Calculated properties

* Na2UO4 (Cmmm): revPBE0 lowest optical-branch frequency at the BZ center (negative for an imaginary mode) 69.87 1/cm
* tetragonal Sc-Ir-Au-In compound Sc<sub>2</sub>Ir<sub>11</sub>AuIn<sub>2</sub> (#139): PET-OMat-S (machine-learned potential) ΔH<sub>f</sub> -0.2 eV atom⁻¹